Sc2Mg5In (Amm2) by r²SCAN -> d_NN(Sc–In) 3.06 Å, d_NN(Mg–Mg) 3.08 Å, d_NN(Sc–Mg) 3.10 Å
VTa3C2As2 (P3m1, #156) by r²SCAN -> formation enthalpy -0.65 eV/atom
tantalum vanadium telluride TaV2Te6 (C2/m, #12) by r2SCAN+rVV10 -> DOS at the Fermi level (SOC included) 0.37 per eV per atom
LaMg5Ir2 intermetallic (Immm, #71), 193Ir nuclear gamma resonance (NGR) spectrum by r²SCAN -> iridium isomer shift referenced to metallic iridium 1.68 mm/s
Er5Ga3 intermetallic (P63/mcm, #193) by r²SCAN -> worst-axis resistivity scaling figure of merit ρ_0 × λ 42.4 ×10⁻¹⁶ Ω m², spin polarization of the current -5 %
Ni2RhZn4 (I4/mmm) by r²SCAN -> imaginary part of the interband dielectric function at 3 eV 8.0, imaginary part of the interband dielectric function at 5 eV 7.2
barium yttrium iron oxide Ba2YFeO5 (P21/c, #14) by r2SCAN+U -> electron density-of-states effective mass 17 m0, effective density of states at the conduction band edge at room temperature 1.8e+21 cm⁻³, energy separation to the next conduction band of the same spin 0.00 eV, hole effective mass m_p* 19 m0, hole DOS effective mass 8.7 m0, valence band effective density of states N_v at room temperature 6.5e+20 cm⁻³
Tl2Cu2AuBr6 (P-1) by r2SCAN+rVV10 -> atomic volume 27.2 Å3/atom
calcium yttrium magnesium selenide Ca3Y3MgSe8 (R-3m, #166) by r2SCAN+rVV10 -> n(Y 4d) per atom summed over filled states 1.9, n(Se 4p) per atom summed over filled states 5.0, E_F-referenced center of mass of the occupied Se 4p partial DOS -4.06 eV
La2RuAgGa intermetallic (P21/m, #11) by r²SCAN -> volume-specific absorption cross-section σ_abs/V of a small sphere in H₂O (400–700 nm) 16 μm²/μm³, volume-specific absorption cross-section σ_abs/V of a small sphere in H₂O (700–1350 nm) 5.2 μm²/μm³
KNaAgF6 (C2) by r²SCAN -> absolute value of the nuclear quadrupole coupling constant of sodium 2.16 MHz, highest ν_NQR(Na) 1.10 MHz, principal EFG component V_zz at the Ag site -19.8 ×10²¹ V/m², asymmetry parameter of the electric field gradient at Ag 0.02
nickel manganese telluride NiMn2Te2 (Ibam, #72) by r2SCAN+rVV10 -> electron density-of-states effective mass 5.1 m0, effective density of states at the conduction band edge at room temperature 2.9e+20 cm⁻³, energy separation to the next conduction band of the same spin 0.01 eV, hole effective mass m_p* 0.51 m0, hole DOS effective mass 0.80 m0, valence band effective density of states N_v at room temperature 1.8e+19 cm⁻³
ScZr5 intermetallic (Amm2, #38) by r²SCAN (remark: metallic, and in good metals electrons carry most of the heat) -> B/G ratio 1.99, longitudinal sound velocity 4.98 km s⁻¹, v_t 2.73 km s⁻¹, mean sound velocity v_m 3.04 km s⁻¹, θ_D 316 K, minimum lattice thermal conductivity κ_min 0.71 W/(m K)
PtCaGeSi2 (I4mm, #107) by r²SCAN -> density of states at the Fermi energy 0.27 per eV per atom
Sc6TeSe3 (P21/m, #11) by r²SCAN -> average Bader charge of Sc 1.20 e, average Bader charge of Te -1.89 e, average Bader charge of Se -1.76 e
TiTl2I5Br (I4mm, #107) by r2SCAN+rVV10 -> calculated band gap E_g 0.72 eV